r2SCAN gives the (112) surface of CuGa2Te4 [I-42m] an E_surf of 0.30 J m⁻².

r2SCAN+rVV10 gives the (001) face of BiBaBS4 [C2/m, no. 12] an E_surf of 0.30 J m⁻².

r2SCAN gives the (100) face of titanium [P4132, no. 213] an E_surf of 1.85 J m⁻². As measured, Ti (phase not stated) has a mean surface energy of 1.69 J/m² (solid-vapor, at the melting point).

r2SCAN gives the (11-1) face of WSc2C2 [C2/c, no. 15] an E_surf of 2.16 J m⁻².

r2SCAN+rVV10 gives the (001) face of Hf3CaN4 [I4/mmm, no. 139] an E_surf of 1.68 J m⁻².

r2SCAN predicts that the (010) face of orthorhombic antiperovskite Ca3AsN (remark: may be polar) has an E_surf of 1.11 J m⁻².

r2SCAN predicts that the (100) face of LaSb3Se6 [P21/m, no. 11] has an E_surf of 0.17 J m⁻².

r2SCAN predicts that the (111) face of GaMnIr2 [Fm-3m, no. 225] has an E_surf of 2.53 J m⁻².